* GaAlIn2Sc8 (space group Imm2): HSE06 mean density of states in a window of roughly ±0.4 eV centred on EF 0.854 states/eV per atom, Hill shear modulus 43.70 GPa, Young's modulus (Voigt–Reuss–Hill average) 109.4 GPa, maximum zone-centre phonon frequency ω_max of the modelled cell 275.8 1/cm, energy relative to the composition-weighted average of Sc4InAl and Sc4InGa in their P-6m2 forms -2.913 meV/atom, Poisson's ratio (Voigt–Reuss–Hill average) 0.252
* InZrSc (space group Cmcm): HISS (remark: doubtful: a missing or small moment may come from starting with too little spin, or none) mean density of states in a window of roughly ±0.4 eV centred on EF 0.906 states/eV per atom
* In3SbSeS (space group Cmcm): PBEsol mean density of states in a window of roughly ±0.4 eV centred on EF 0.319 states/eV per atom, maximum zone-centre phonon frequency ω_max of the modelled cell 225.4 1/cm
* InZrSc2O (space group P4/mmm): vdW-DF2 mean density of states in a window of roughly ±0.4 eV centred on EF 0.845 states/eV per atom
* NiCu2Y6Mg3 (space group Cmmm), +0.5% isotropic strain within the (010) plane: r2SCAN mean density of states in a window of roughly ±0.4 eV centred on EF 0.703 states/eV per atom, strain energy 0.238 meV/atom, average of the two in-plane principal stresses (tension taken as positive) 0.387 GPa
* AlZr2C (space group R3m): HSE06 mean density of states in a window of roughly ±0.4 eV centred on EF 0.288 states/eV per atom
* TiWC (space group I41md): PBEsol mean density of states in a window of roughly ±0.4 eV centred on EF 0.422 states/eV per atom, Hill shear modulus 118.2 GPa, Young's modulus (Voigt–Reuss–Hill average) 304.7 GPa, C11 399.0 GPa, C12 160.7 GPa, C13 190.0 GPa
* RuNiSrGe2 (space group F222): vdW-DF-cx mean density of states in a window of roughly ±0.4 eV centred on EF 0.450 states/eV per atom